Computed values

When hexagonal LaY (space group P-6m2, #187) is calculated with GGA-PBEsol, the N(E) within ~0.2 eV of E_F is 1.839 states/eV per atom, the mean carrier speed at the Fermi energy is 2.766 10⁵ m/s, the Voigt–Reuss–Hill shear modulus is 17.29 GPa, the E_VRH is 44.35 GPa, the c11 is 56.48 GPa and the c12 is 18.77 GPa.
We ran GGA-PBEsol on ScInN2 (space group P3m1) and found that its hole effective mass (harmonic mean over directions) is 0.568 m₀, its Voigt–Reuss–Hill shear modulus is 37.59 GPa, its E_VRH is 101.5 GPa, its c11 is 227.3 GPa, its c12 is 136.9 GPa and its c13 is 114.9 GPa.
We ran r²SCAN on neutral V_Al (next to 2 Ag, 2 Al, 3 Cu and 3 Ir) in monoclinic Ir2AgCu2Al5 (space group Cm, #8) (30-atom cell, chemical potentials of the pure elements) (remark: doubtful: it includes the strain energy of another functional's geometry) and found that its energy of formation is 2.2 eV.
When the (11-20) alpha-Ta2C surface (space group P-3m1, #164) (thickness t = 7.7 Å) is calculated with GGA-PBEsol, the theoretical electronic band gap is 0.0 eV. Measurements on bulk Ta2C (P-3m1) find a band gap of 0 eV (a metal, no gap).
When the (010) MnP-type PdGe surface (thickness t = 5.3 Å) is calculated with optB86b-vdW (remark: doubtful: it includes the strain energy of another functional's geometry), the E_surf is 1.4 J/m².
When the (111) surface of Cu (space group Fm-3m) (12.6 Å film) is calculated with PBE+D3, the work function is 4.8 eV. Experiment gives the (111) surface of Cu (Fm-3m) a work function of 4.94 eV (fcc, single crystal, (111) face, photoemission).
When a neutral Zn vacancy (site 2 of 3) in MgZn5O6 (space group R3) (24-atom cell, from the pure elements) is calculated with GGA-PBEsol, the energy of formation is 5.8 eV.
We ran PET-OMat-S+D3(BJ) (machine-learned potential) on neutral V_Te (next to 3 Hg and 1 Zn) in rhombohedral ordered Hg0.5Zn0.5Te (space group R3m, #160) (in-plane biaxial strain of +2.4%, (0001) orientation (pseudocubic {111}), 28-atom simulation cell, elemental phases as reference) and found that its energy of formation is 1.7 eV.
We ran RPBE on rhombohedral MgSnAs2 (space group R3m, #160) and found that its volume is 30 Å^3/atom.
When hexagonal MnTaSe2Te2 (space group P-6m2, #187) is calculated with GGA-PBE (remark: not the ground state), the N(E) within ~0.4 eV of E_F is 0.540 states/eV per atom, the near-E_F spin polarization is 13.76 % and the max. atomic spin moment m_s is 3.487 μB.
We ran WC on the (110) B2 TmZn surface (thickness t = 4.9 Å) and found that its theoretical electronic band gap is 0.0 eV.
We ran RPBE on a (110) film of CoAl (about 8 Å thick, with Ti for the outermost Al) and found that its N(E) within ~0.2 eV of E_F is 0.920 states/eV per atom.
When a (001) film of KI (t ≈ 11 Å, outermost K atoms replaced with Na) is calculated with GGA-PBE, the mean NN distance is 3.328 Å, the vertical height h between the lowest and highest atoms is 6.936 Å and the nearest-neighbour separation between a substitutional atom and the host film is 3.188 Å.
When P_C in Zr2CS MAX phase (1 of 8 replaced) is calculated with r²SCAN, the substitution energy is 0.3 eV.
When a sheet of rhombohedral Ga3P3H2 (space group R3m, #160) (1 layer thick) is calculated with DFT-LDA, the cleaving energy is 0.3 J/m².
We ran GGA-PBEsol on a sheet of trigonal TiSTe (space group P3m1, #156) (2L) (remark: doubtful) and found that its N(E) within ~0.2 eV of E_F is 0.406 states/eV per atom.